{"formula": "zinc-blende GaAs", "sg": "F-43m", "case": "neutral Ga vacancy", "xc": "r2SCAN+rVV10", "change of the net moment by a vacancy [μB]": 0.00}
{"formula": "Tl-2234 (Tl-2234)", "xc": "r²SCAN", "largest atomic moment [μB]": 0.45, "magnetisation [T]": 0.00, "size of the spin polarisation at Fermi level [%]": 0.00, "lead of parallel spins over the best other order [meV per magnetic atom]": -33}
{"formula": "Cu1 Ge1 N1 O1", "sg": "Pmc2_1, #26", "xc": "r2SCAN+rVV10", "calculated band gap [eV]": 1.17}
{"formula": "Sn1 Y1 Zn1", "sg": "P6_3/mmc, #194", "xc": "r²SCAN", "net magnetic moment [μB per atom]": 0.00}
{"formula": "CuGePTe", "sg": "R3m", "case": "(01-12) surface", "xc": "RPBE", "surface energy [J/m²]": 0.13}
{"formula": "SrMoO3 (strontium molybdate(IV))", "sg": "C2/m, #12", "xc": "r2SCAN+U", "formation energy [eV per atom]": -2.63, "expt.": "SrMoO3 (Pm-3m): formation enthalpy = -1280 kJ/mol"}
{"formula": "InOBr (indium oxybromide)", "sg": "Pmmn, #59", "xc": "HSE", "calculated band gap [eV]": 3.32}
{"formula": "AgCdAlTe3", "sg": "Cc", "xc": "r2SCAN+rVV10", "calculated band gap [eV]": 1.26}